Calculated properties

HSE06 on r2SCAN geometries gives an O atom (bonded to 1 In, 2 Ga and 1 Zn at 1.88 to 2.35 Å) in amorphous In-Ga-Zn oxide (In:Ga:Zn = 1:4:1) (defect-free, quenched sample 6) (remark: such values missed their lab check; a learned potential made the glass) a quadrupole coupling C_Q of ¹⁷O of 2.20 MHz.
HSE06 on r2SCAN geometries predicts that an O atom (bonded to 2 Ga and 1 Zn; 2.95 Å from the defect) at an O vacancy holding one H (charge +1; as H on metal; the missing O was bonded to 2 Ga and 2 Zn; nearest metals Zn at 1.9 Å, Ga at 1.9 Å, Zn at 2.4 Å, Ga at 2.4 Å and Zn at 3.4 Å) in non-crystalline Ga-Zn oxide of metal composition Ga:Zn = 2:1 (remark: such values missed their lab check; a learned potential made the glass) has a quadrupole coupling C_Q of ¹⁷O of -5.37 MHz.
HSE06 on r2SCAN geometries predicts that an O atom (bonded to 3 In at 2.11 to 2.20 Å) in amorphous 3:2:1 indium-gallium-zinc oxide (defect-free, melt-quenched sample 8) (remark: such values missed their lab check; a learned potential made the glass) has a quadrupole coupling C_Q of ¹⁷O of 5.70 MHz.
LAK on r2SCAN geometries gives an O atom (bonded to 3 In and 1 Ga; 3.37 Å from the defect) at an O vacancy holding one H (charge +1; as H on metal; the missing O was bonded to 4 In; nearest metals In at 2.1 Å, In at 2.3 Å, In at 2.5 Å, In at 2.6 Å and Ga at 3.3 Å) in amorphous 4:1:1 indium-gallium-zinc oxide (remark: such values missed their lab check; a learned potential made the glass) a quadrupole coupling C_Q of ¹⁷O of -2.37 MHz.
LAK on r2SCAN geometries gives an O atom (bonded to 2 In and 2 Zn; 2.74 Å from the defect) at an O vacancy (charge +2; the missing O was bonded to 2 In and 2 Zn; nearest metals Zn at 2.1 Å, In at 2.3 Å, In at 2.3 Å, Zn at 2.4 Å and Zn at 3.5 Å) in amorphous 2:1:3 indium-gallium-zinc oxide (remark: such values missed their lab check; a learned potential made the glass) a quadrupole coupling C_Q of ¹⁷O of 2.14 MHz.
LAK on r2SCAN geometries gives an O atom (bonded to 1 Ga and 3 Zn; 3.74 Å from the defect) at interstitial H (charge +1; as a hydroxyl; nearest metals Ga at 2.3 Å, Zn at 2.4 Å, Zn at 2.5 Å, Ga at 2.7 Å and Ga at 2.8 Å) in amorphous Ga-Zn oxide (Ga:Zn = 1:1) (remark: such values missed their lab check; a learned potential made the glass) a quadrupole coupling C_Q of ¹⁷O of 1.09 MHz.
HSE06 on r2SCAN geometries gives an O atom (bonded to 4 Zn; 3.01 Å from the defect) at an O vacancy holding one H (charge +1; as H on metal; the missing O was bonded to 5 Zn; nearest metals Zn at 2.1 Å, Zn at 2.1 Å, Zn at 2.4 Å, Zn at 2.4 Å and Zn at 2.8 Å) in amorphous Ga-Zn oxide (Ga:Zn = 1:5) (remark: such values missed their lab check; a learned potential made the glass) a quadrupole coupling C_Q of ¹⁷O of -3.13 MHz.
HSE06 on r2SCAN geometries predicts that an O atom (bonded to 2 In and 1 Ga at 1.81 to 2.12 Å) in non-crystalline In-Ga oxide of metal composition In:Ga = 2:1 (defect-free, melt-quenched sample 3) (remark: such values missed their lab check; a learned potential made the glass) has a quadrupole coupling C_Q of ¹⁷O of 5.63 MHz.
HSE06 on r2SCAN geometries gives an O atom (bonded to 4 In; to 4 In and 1 Zn without the defect; 3.00 Å from the defect) at an O vacancy holding one H (charge -1; as H on metal; the missing O was bonded to 2 In and 2 Zn; nearest metals In at 1.6 Å, In at 2.0 Å, Zn at 2.1 Å, Zn at 3.2 Å and Zn at 3.5 Å) in amorphous 5:1:3 indium-gallium-zinc oxide (remark: such values missed their lab check; a learned potential made the glass; metals trap two of the electrons, and in HSE06 such forms are almost never as stable as charge +1) a quadrupole coupling C_Q of ¹⁷O of -2.56 MHz.
LAK on r2SCAN geometries gives an O atom (neighbours Ga at 1.91 Å (which has 4 O), Ga at 1.95 Å (4 O), In at 2.15 Å (5 O); 1.7 Å from the defect) at an O vacancy (charge +2; the missing O was bonded to 1 In and 2 Ga; nearest metals Ga at 1.8 Å, In at 2.1 Å, Ga at 2.6 Å, Ga at 3.2 Å and In at 3.3 Å) in non-crystalline In-Ga oxide of metal composition In:Ga = 1:2 (remark: such values missed their lab check; a learned potential made the glass; includes a lasting rearrangement of the glass) a quadrupole coupling C_Q of ¹⁷O of 5.75 MHz and a field-gradient asymmetry η of 0.67.
HSE06 on r2SCAN geometries predicts that an O atom (bonded to 2 Ga and 1 Zn; 3.02 Å from the defect) at an O vacancy (charge +2; the missing O was bonded to 3 Ga; nearest metals Ga at 1.5 Å, Ga at 2.0 Å, Ga at 2.8 Å, Ga at 3.0 Å and Ga at 3.4 Å) in non-crystalline Ga-Zn oxide of metal composition Ga:Zn = 5:1 (remark: such values missed their lab check; a learned potential made the glass) has a quadrupole coupling C_Q of ¹⁷O of 5.09 MHz.
HSE06 on r2SCAN geometries predicts that an O atom (bonded to 1 In and 2 Ga; 3.38 Å from the defect) at interstitial H (charge -1; as H on metal; nearest metals In at 1.8 Å, Ga at 2.5 Å, Ga at 2.7 Å, Ga at 2.9 Å and Ga at 3.0 Å) in amorphous In-Ga oxide (In:Ga = 1:5) (remark: such values missed their lab check; a learned potential made the glass; usually not the lowest form at this charge) has a quadrupole coupling C_Q of ¹⁷O of 5.46 MHz.
LAK on r2SCAN geometries predicts that an O atom (bonded to 1 In and 2 Zn; 3.00 Å from the defect) at interstitial H (charge -1; as H on metal; nearest metals Zn at 1.8 Å, In at 1.9 Å, Zn at 2.3 Å, Zn at 2.9 Å and In at 3.5 Å) in non-crystalline In-Zn oxide of metal composition In:Zn = 2:1 (remark: such values missed their lab check; a learned potential made the glass; usually not the lowest form at this charge) has a quadrupole coupling C_Q of ¹⁷O of -2.67 MHz.
r²SCAN gives an O atom (bonded to 3 Ga at 1.82 to 2.02 Å) in amorphous 2:3:1 indium-gallium-zinc oxide (defect-free, melt-quenched sample 4) (remark: such values missed their lab check; a learned potential made the glass) a quadrupole coupling C_Q of ¹⁷O of 3.86 MHz and a field-gradient asymmetry η of 0.69.
HSE06 on r2SCAN geometries gives an O atom (bonded to 1 In, 1 Ga and 1 Zn; 2.25 Å from the defect) at interstitial H (charge +1; as a hydroxyl; nearest metals Ga at 2.4 Å, In at 2.6 Å, Zn at 2.7 Å, Ga at 2.9 Å and Zn at 3.4 Å) in reduced-density amorphous InGaZnO4 (ρ = 5.24 g cm⁻³) (remark: such values missed their lab check; a learned potential made the glass) a quadrupole coupling C_Q of ¹⁷O of 5.45 MHz.
r²SCAN gives an O atom (bonded to 1 Ga and 2 Zn; 2.64 Å from the defect) at an O vacancy (charge 0; the missing O was bonded to 1 Ga and 3 Zn; nearest metals Ga at 1.4 Å, Zn at 1.6 Å, Zn at 2.2 Å, Zn at 2.3 Å and Zn at 3.2 Å) in amorphous Ga-Zn oxide (Ga:Zn = 1:2) (remark: such values missed their lab check; a learned potential made the glass) a quadrupole coupling C_Q of ¹⁷O of 4.90 MHz and a field-gradient asymmetry η of 0.51.
r²SCAN gives an O atom (bonded to 3 In and 1 Zn at 1.90 to 2.37 Å) in amorphous 10:1:1 indium-gallium-zinc oxide (defect-free, melt-quenched sample 6) (remark: such values missed their lab check; a learned potential made the glass) a quadrupole coupling C_Q of ¹⁷O of -2.13 MHz and a field-gradient asymmetry η of 0.32.
HSE06 on r2SCAN geometries predicts that an O atom (neighbours In at 2.13 Å (which has 6 O), In at 2.24 Å (5 O), In at 2.25 Å (5 O), In at 2.31 Å (5 O); 2.89 Å from the defect) at an O vacancy holding two H (charge 0; as two H on metals; the missing O was bonded to 3 In; nearest metals In at 2.0 Å, In at 2.1 Å, In at 2.2 Å, In at 3.3 Å and Zn at 3.3 Å) in non-crystalline In-Zn oxide of metal composition In:Zn = 5:1 (remark: such values missed their lab check; a learned potential made the glass) has a quadrupole coupling C_Q of ¹⁷O of -2.71 MHz and a field-gradient asymmetry η of 0.54.
HSE06 on r2SCAN geometries gives an O atom (bonded to 1 In and 2 Ga at 1.85 to 2.20 Å) in amorphous 1:2:1 indium-gallium-zinc oxide (defect-free, melt-quenched sample 8) (remark: such values missed their lab check; a learned potential made the glass) a quadrupole coupling C_Q of ¹⁷O of 6.20 MHz.
r²SCAN predicts that an O atom (bonded to 2 In and 2 Zn; 2.97 Å from the defect) at an O vacancy holding two H (charge +2; as one H on metal and a hydroxyl; the missing O was bonded to 4 Zn; nearest metals Zn at 1.9 Å, Zn at 1.9 Å, Zn at 2.0 Å, Zn at 2.0 Å and Ga at 3.6 Å) in amorphous 5:1:6 indium-gallium-zinc oxide (remark: such values missed their lab check; a learned potential made the glass) has a quadrupole coupling C_Q of ¹⁷O of 2.97 MHz and a field-gradient asymmetry η of 0.83.
HSE06 on r2SCAN geometries gives an O atom (neighbours Zn at 1.94 Å (which has 3 O), Ga at 1.94 Å (4 O), Ga at 1.97 Å (4 O), Zn at 2.37 Å (4 O); 2.0 Å from the defect) at an O vacancy (charge +2; the missing O was bonded to 2 Ga and 1 Zn; nearest metals Ga at 1.6 Å, Ga at 2.0 Å, Zn at 2.4 Å, Ga at 3.3 Å and Zn at 3.3 Å) in amorphous 1:3:6 indium-gallium-zinc oxide (remark: such values missed their lab check; a learned potential made the glass; includes a lasting rearrangement of the glass) a quadrupole coupling C_Q of ¹⁷O of -4.62 MHz and a field-gradient asymmetry η of 0.87.
r²SCAN gives an O atom (bonded to 3 In and 1 Ga; 3.48 Å from the defect) at interstitial H (charge -1; as H on metal; nearest metals In at 1.8 Å, In at 1.9 Å, In at 2.9 Å, In at 3.2 Å and In at 3.3 Å) in amorphous In-Ga oxide (In:Ga = 3:1) (remark: such values missed their lab check; a learned potential made the glass; usually not the lowest form at this charge) a quadrupole coupling C_Q of ¹⁷O of 1.54 MHz and a field-gradient asymmetry η of 0.78.
r²SCAN predicts that an O atom (bonded to 3 In; 4.00 Å from the defect) at an O vacancy with one H 3.4 Å away (charge -1; as H on metal; the missing O was bonded to 2 In, 1 Ga and 1 Zn; the metals nearest to the vacant site are In at 1.9 Å, In at 1.9 Å, In at 2.5 Å, Zn at 2.5 Å and Ga at 3.3 Å) in amorphous In-Ga-Zn oxide (In:Ga:Zn = 3:1:1) (remark: such values missed their lab check; a learned potential made the glass; metals trap two of the electrons, and in HSE06 such forms are almost never as stable as charge +1) has a quadrupole coupling C_Q of ¹⁷O of -3.25 MHz and a field-gradient asymmetry η of 0.82.
r²SCAN gives an O atom (bonded to 1 In and 3 Zn; 2.65 Å from the defect) at an O vacancy holding one H (charge -1; as H on metal; the missing O was bonded to 1 In and 3 Zn; nearest metals Zn at 1.8 Å, Zn at 2.0 Å, Zn at 2.2 Å, In at 2.7 Å and Zn at 3.0 Å) in non-crystalline In-Zn oxide of metal composition In:Zn = 1:5 (remark: such values missed their lab check; a learned potential made the glass; it may ionize in a larger cell; metals trap two of the electrons, and in HSE06 such forms are almost never as stable as charge +1; includes a lasting rearrangement of the glass) a quadrupole coupling C_Q of ¹⁷O of 1.29 MHz and a field-gradient asymmetry η of 0.70.